Computed values

With HSE06 on r²SCAN geometries, we obtain for an O atom (bonded to 3 Ga; 3.96 Å from the defect) at interstitial H (charge -1; as a hydroxyl; nearest metals Ga at 2.2 Å, Ga at 2.7 Å, Ga at 2.7 Å, Ga at 2.8 Å and In at 3.0 Å) in amorphous In-Ga-Zn-O (In:Ga:Zn = 1:4:1) (remark: such values missed their lab check; a learned potential made the glass; metals trap two of the electrons, and in HSE06 such forms are almost never as stable as charge +1; includes a lasting rearrangement of the glass) a quadrupole coupling C_Q of ¹⁷O of 6.39 MHz.
With DFT (r2SCAN), we obtain for an O atom (bonded to 2 In and 2 Zn at 1.89 to 2.21 Å) in non-crystalline In-Zn oxide of metal composition In:Zn = 2:1 (defect-free, quenched sample 6) (remark: such values missed their lab check; a learned potential made the glass) a quadrupole coupling C_Q of ¹⁷O of 2.56 MHz and a field-gradient asymmetry η of 0.76.
With DFT (r2SCAN), we obtain for an O atom (bonded to 1 In and 3 Zn; to 1 In and 2 Zn without the defect; 3.78 Å from the defect) at an O vacancy holding one H (charge -1; as H on metal; the missing O was bonded to 2 Ga and 1 Zn; nearest metals Ga at 1.5 Å, Ga at 1.7 Å, Zn at 2.3 Å, Ga at 3.2 Å and Ga at 3.3 Å) in amorphous In-Ga-Zn-O (In:Ga:Zn = 1:3:2) (remark: such values missed their lab check; a learned potential made the glass; metals trap two of the electrons, and in HSE06 such forms are almost never as stable as charge +1) a quadrupole coupling C_Q of ¹⁷O of -2.70 MHz and a field-gradient asymmetry η of 0.56.
With LAK on r²SCAN geometries, we obtain for an O atom (bonded to 1 In, 1 Ga and 1 Zn; 2.88 Å from the defect) at interstitial H (charge -1; as H on metal; nearest metals In at 1.8 Å, In at 2.2 Å, Zn at 2.8 Å, In at 3.2 Å and Ga at 3.4 Å) in amorphous In-Ga-Zn oxide (In:Ga:Zn = 3:2:1) (remark: such values missed their lab check; a learned potential made the glass; usually not the lowest form at this charge) a quadrupole coupling C_Q of ¹⁷O of 3.50 MHz.
Calculations on an O atom (bonded to 4 Zn; 2.42 Å from the defect) at an O vacancy holding one H (charge -1; as H on metal; the missing O was bonded to 1 Ga and 3 Zn; nearest metals Ga at 1.7 Å, Zn at 1.8 Å, Zn at 2.3 Å, Zn at 2.6 Å and Zn at 3.1 Å) in non-crystalline Ga-Zn oxide of metal composition Ga:Zn = 1:5 with LAK on r²SCAN geometries (remark: such values missed their lab check; a learned potential made the glass; it may ionize in a larger cell; metals trap two of the electrons, and in HSE06 such forms are almost never as stable as charge +1; the sign means little, as η is near 1) yield a quadrupole coupling C_Q of ¹⁷O of 1.33 MHz.
Calculations on an O atom (bonded to 2 Ga and 1 Zn; 3.25 Å from the defect) at interstitial H (charge -1; as a hydroxyl; nearest metals Zn at 2.5 Å, Ga at 2.5 Å, Zn at 2.6 Å, Ga at 2.7 Å and Zn at 2.8 Å) in non-crystalline Ga-Zn oxide of metal composition Ga:Zn = 1:2 with HSE06 on r²SCAN geometries (remark: such values missed their lab check; a learned potential made the glass; it may ionize in a larger cell; metals trap two of the electrons, and in HSE06 such forms are almost never as stable as charge +1) yield a quadrupole coupling C_Q of ¹⁷O of 4.40 MHz.
With HSE06 on r²SCAN geometries, we obtain for an O atom (bonded to 2 Ga and 1 Zn; 3.77 Å from the defect) at an O vacancy holding one H (charge -1; as H on metal; the missing O was bonded to 2 Ga and 1 Zn; nearest metals Ga at 1.6 Å, Zn at 1.8 Å, Ga at 3.1 Å, Zn at 3.4 Å and Ga at 3.5 Å) in non-crystalline Ga-Zn oxide of metal composition Ga:Zn = 2:1 (remark: such values missed their lab check; a learned potential made the glass; metals trap two of the electrons) a quadrupole coupling C_Q of ¹⁷O of 5.59 MHz.
Calculations on an O atom (bonded to 2 In and 2 Zn at 1.98 to 2.53 Å) in non-crystalline In-Zn oxide of metal composition In:Zn = 5:1 (defect-free, quenched sample 6) with HSE06 on r²SCAN geometries (remark: such values missed their lab check; a learned potential made the glass) yield a quadrupole coupling C_Q of ¹⁷O of 2.58 MHz.
With HSE06 on r²SCAN geometries, we obtain for an O atom (bonded to 4 In at 2.12 to 2.28 Å) in amorphous In-Ga-Zn-O (In:Ga:Zn = 4:1:1) (defect-free, quenched sample 7) (remark: such values missed their lab check; a learned potential made the glass) a quadrupole coupling C_Q of ¹⁷O of 2.14 MHz.
Calculations on an O atom (bonded to 3 Ga at 1.81 to 1.93 Å) in amorphous In-Ga oxide (In:Ga = 1:5) (defect-free, quenched sample 5) with HSE06 on r²SCAN geometries (remark: such values missed their lab check; a learned potential made the glass) yield a quadrupole coupling C_Q of ¹⁷O of 4.14 MHz.
With HSE06 on r²SCAN geometries, we obtain for an O atom (bonded to 1 Ga and 2 Zn; to 2 Ga and 2 Zn without the defect; 3.69 Å from the defect) at interstitial H (charge +1; as a hydroxyl; nearest metals Ga at 2.3 Å, Ga at 2.3 Å, Zn at 2.4 Å, Ga at 2.7 Å and Zn at 3.0 Å) in non-crystalline Ga-Zn oxide of metal composition Ga:Zn = 1:1 (remark: such values missed their lab check; a learned potential made the glass; includes a lasting rearrangement of the glass) a quadrupole coupling C_Q of ¹⁷O of -4.30 MHz.
Calculations on an O atom (bonded to 3 Ga at 1.87 to 1.95 Å) (the lower in coupling of 2 such) in non-crystalline Ga-Zn oxide of metal composition Ga:Zn = 5:1 (defect-free, quenched sample 4) with DFT (r2SCAN) (remark: such values missed their lab check; a learned potential made the glass) yield a quadrupole coupling C_Q of ¹⁷O of 2.88 MHz and a field-gradient asymmetry η of 0.64.
With LAK on r²SCAN geometries, we obtain for an O atom (bonded to 2 In and 1 Ga; 2.74 Å from the defect) at an O vacancy (charge +2; the missing O was bonded to 3 In and 1 Ga; nearest metals In at 2.3 Å, In at 2.3 Å, Ga at 2.5 Å, In at 2.9 Å and Ga at 3.6 Å) in non-crystalline In-Ga oxide of metal composition In:Ga = 1:2 (remark: such values missed their lab check; a learned potential made the glass; includes a lasting rearrangement of the glass) a quadrupole coupling C_Q of ¹⁷O of 5.30 MHz.
Calculations on an O atom (bonded to 1 In and 3 Zn at 1.91 to 2.22 Å) in non-crystalline In-Zn oxide of metal composition In:Zn = 1:2 (defect-free, quenched sample 4) with HSE06 on r²SCAN geometries (remark: such values missed their lab check; a learned potential made the glass) yield a quadrupole coupling C_Q of ¹⁷O of -1.23 MHz.
Calculations on an O atom (bonded to 2 In, 1 Ga and 1 Zn; 3.03 Å from the defect) at an O vacancy (charge +2; the missing O was bonded to 2 Ga and 1 Zn; nearest metals Zn at 2.1 Å, Ga at 2.4 Å, Zn at 2.9 Å, Ga at 2.9 Å and In at 3.1 Å) in amorphous InGaZnO4 with DFT (r2SCAN) (remark: such values missed their lab check; a learned potential made the glass) yield a quadrupole coupling C_Q of ¹⁷O of -2.76 MHz and a field-gradient asymmetry η of 0.78.
Calculations on an O atom (bonded to 1 In, 1 Ga and 2 Zn; 3.19 Å from the defect) at interstitial H (charge -1; as a hydroxyl; nearest metals Ga at 2.4 Å, Ga at 2.8 Å, Zn at 2.8 Å, In at 2.9 Å and In at 3.1 Å) in amorphous In-Ga-Zn-O (In:Ga:Zn = 2:3:1) with HSE06 on r²SCAN geometries (remark: such values missed their lab check; a learned potential made the glass; it may ionize in a larger cell; metals trap two of the electrons, and in HSE06 such forms are almost never as stable as charge +1; includes a lasting rearrangement of the glass) yield a quadrupole coupling C_Q of ¹⁷O of -5.09 MHz.